BiCdK in P4/nmm by PET-OMAD-S (machine-learned potential) -> elastic stiffness coefficient c44 9.47 GPa, polycrystalline Poisson's ratio ν (Hill average) 0.263, polycrystalline longitudinal elastic wave velocity vl 2.426 km s⁻¹, speed of sound (shear waves, polycrystal) 1.376 km s⁻¹, elastic-constant Debye temperature TD 142.2 K
chalcopyrite InAgS2 in I-42d, molybdenum substituting for silver (MoAg), 1 in 8 by HSE (remark: doubtful: the moment doesn't fit the electron count, so bands are partly filled on this k-mesh) -> theoretical largest eigenvalue gap in the neighborhood of the Fermi level 0.550 eV, theoretical ε(lowest unoccupied) − ε(highest occupied) 0.000 eV, total spin magnetic moment of the cell 1.25 μ_B, maximum atom-resolved spin moment 0.624 μ_B [lab value: undoped InAgS2 (chalcopyrite, I-42d): band gap = 1.87 eV (direct)]
Al5Sc4Mg(110) surface in P4/mmm, 6.7 Å film by r²SCAN -> surface formation energy 1.21 J/m²
A15 PdV3, gallium substituting for palladium (Ga_Pd), 25% Ga by MS0 -> DOS near EF (about ±0.4 eV) 1.037 states/eV per atom
In4N2AsSb in Pmm2 by GGA-PBEsol -> DOS near EF (about ±0.4 eV) 0.271 states/eV per atom
RuTiZr2N4(010) surface in P21/m, 8.0 Å film by GGA-PBEsol -> surface formation energy 2.56 J/m²
TiMn2Se4 in P1 by GGA-PBEsol -> DOS near EF (about ±0.4 eV) 0.615 states/eV per atom, electron spin polarization in an energy window around EF -19.31 %, maximum atom-resolved spin moment 3.584 μ_B
Cu4W3NbTi4 in I4mm by GGA-PBEsol -> atomic volume 14.5 Å³ per atom
TlO3Cl in R3m by HSE (remark: doubtful: it relaxed to a cell whose proportions differ from the given one's by over 8%) -> atomic volume 19.2 Å³ per atom
Nb3WCo2 in P4/mmm by GGA-PBEsol -> theoretical bandgap 0.00 eV
ordered NaBr0.2I0.8(110) surface in I4/mmm, 12.7 Å film by HSE -> theoretical direct band gap 4.775 eV
Ga3Co7(110) surface in C2/m, 7.6 Å film by r²SCAN (remark: doubtful) -> workfunction 4.48 eV
MgCd3B8 in P6/mmm by OFR2 -> atomic volume 10.7 Å³ per atom
PdP3 in Im-3, selenium substituting for phosphorus (SeP), 1 in 24 by LDA -> DOS near EF (about ±0.4 eV) 0.392 states/eV per atom
ordered Sb2S0.5Se0.5Te2 in R3m, neutral antisite sulfur on the selenium sublattice (SSe), 40-atom cell by HSE06+D3(BJ) -> theoretical largest eigenvalue gap in the neighborhood of the Fermi level 0.240 eV, theoretical ε(lowest unoccupied) − ε(highest occupied) 0.240 eV
ZnCaO2(001) surface in Pnma, 16.0 Å film by MACE-MPA-0 (machine-learned potential) -> surface formation energy 1.01 J/m²
In6Ag6Ca in C2/m, neutral interstitial carbon atom (C_i), 26-atom cell by r²SCAN+SOC -> DOS near EF (about ±0.4 eV) 0.306 states/eV per atom
SiO2(001) surface in P21/c, 12.3 Å film by non-SCC DFTB (tight binding) -> surface formation energy 0.75 J/m² [lab value: SiO2 (amorphous): mean surface energy = 0.259 J/m² (296 K, heat of solution)]
ZnCu3 in C2/m by LDA -> DOS near EF (about ±0.4 eV) 0.263 states/eV per atom
NiBa2Te4O10Cl2 in P-1, neutral oxygen vacancy (VO) (site 1 of 5), 38-atom cell by GGA-PBEsol -> total spin magnetic moment of the cell 4 μ_B, maximum atom-resolved spin moment 1.495 μ_B
IrTi2 in I4/mmm, neutral iridium vacancy (VIr), 27-atom cell by r²SCAN -> mean outward NN displacement Δr around the defect -0.071 Å, max. displacement of host atoms 0.072 Å
CaSiN2(110) surface in I-42d, 5.5 Å film by LDA -> theoretical bandgap 2.46 eV [lab value: bulk CaSiN2 (orthorhombic, Pbca): optical gap = 4.16 eV (approximate value, diffuse reflection spectrum)]
MgSeO4(100) surface in I-4, 13.5 Å film by HSE -> ionization energy 9.78 eV
AlW2NbN4 in Pm by r²SCAN -> DOS near EF (about ±0.4 eV) 0.332 states/eV per atom